When Sn5/Rh(111) (lowest heaped or upright form) is calculated with PBEsol, the minimum intra-cluster Sn-Sn bond length is 3.05 Å, the shortest interatomic distance to Rh in the surface is 2.55 Å, the q_B(cluster) is 1.67 e, the net spin magnetisation of the cluster by Hirshfeld partitioning is 0.0 Bohr magnetons and the cluster/support interaction energy with the isolated cluster kept at its adsorbed geometry (positive for attraction) is 11.81 eV. When a 6-atom Sn cluster on bare ZrN(100) (lowest heaped or upright form) is calculated with r2SCAN+rVV10, the minimum intra-cluster Sn-Sn bond length is 2.81 Å, the shortest interatomic distance to N in the surface is 2.24 Å, the q_B(cluster) is -1.26 e, the net spin magnetisation of the cluster by Hirshfeld partitioning is 0.0 Bohr magnetons and the cluster/support interaction energy with the isolated cluster kept at its adsorbed geometry (positive for attraction) is 11.53 eV. When a 6-atom Sn cluster on W(110), with half a layer of O in threefold hollows (2×1) (lowest flat-lying form) is calculated with r2SCAN+rVV10 (remark: the flat form isn't level), the minimum intra-cluster Sn-Sn bond length is 2.93 Å, the shortest interatomic distance to O in the surface is 2.14 Å, the q_B(cluster) is 1.46 e, the net spin magnetisation of the cluster by Hirshfeld partitioning is 0.0 Bohr magnetons and the cluster/support interaction energy with the isolated cluster kept at its adsorbed geometry (positive for attraction) is 10.57 eV.